Calculated properties

| crystal | symmetry | case | functional | result | measured |
|---|---|---|---|---|---|
| Ti2HfN2 | Immm | - | r²SCAN+rVV10 | formation energy -1.7 eV per atom | - |
| Cd7MgTe8 | F-43m | - | HSEsol, of the electrons alone, at long wavelengths | birefringence 0.000; refractive index 2.621 | - |
| Li4F3 | R-3m | - | r²SCAN+rVV10 | shear modulus 25 GPa; Young's modulus 65 GPa | - |
| SrLaZnRuO6 | P21 | - | Meep, on r²SCAN with the gap of HSE06 | wire-grid extinction ratio at 365 nm 5.5 dB; wire-grid transmittance at 365 nm 86 % | - |
| GaScO3 | Pnma | - | DD-r²SCANH with spin-orbit coupling | excess of the least direct gap over the band gap by DD-r2SCANH 0.00 eV | - |
| Ca3N | P-3m1 | wavelength: 1064, thickness: 10 | PBEsol | yellowness b* 23; chroma C* 24; share of sunlight that a flat surface absorbs 55 %; transmittance of daylight through a film 10 nm thick 67 %; width of the hyperbolic range of photon energy 0.00 eV; contrast of the reflectance between polarisations at 1064 nm 27 points | - |
| Hf7Sr2O16 | R-3 | - | r²SCAN0, of the electrons alone, at long wavelengths | birefringence 0.024; refractive index 1.959 | - |
| Ca2Al6O11 | Pnnm | - | PBE0 | formation energy -3.2 eV per atom | - |
| IrNb5 (133) surface | Cmmm | - | r²SCAN | surface energy 2.7 J/m² | - |
| AlCo6Mn5 | Cmmm | - | r²SCAN | width of the hyperbolic range of photon energy 0.00 eV; chroma C* 6; lightness L* 76; redness a* -2; yellowness b* -5; least plasma energy over polarisations 2.70 eV | - |
| PbTaF7 | P21/m | - | r²SCAN0 | calculated band gap 8.0 eV | - |
| Nd11Au4In9 | Cmmm | - | r²SCAN | shear modulus 29 GPa; Young's modulus 75 GPa | - |
| KClO4 | Pnma | - | r²SCAN | density 2.57 g/cm³; energy above competing phases 48 meV/atom; cohesive energy 2.94 eV/atom | density 2.52 g/cm³ (rhombic, 283 K) |
| Ta7Fe6 | R-3m | - | r²SCAN+rVV10 | largest atomic moment 2.25 μB; magnetisation 0.00 T; size of the spin polarisation at Fermi level 0.00 %; lead of parallel spins over the best other order -41 meV per magnetic atom | - |
| Bi2Te3 | C2/m | - | HSE06 | calculated band gap 0.5 eV | Bi2Te3 (rhombohedral): band gap 0.15 eV (approximate) |
| InSiS3 | P-31m | - | optB86b-vdW | density 3.63 g/cm³; energy above competing phases 2 meV/atom | - |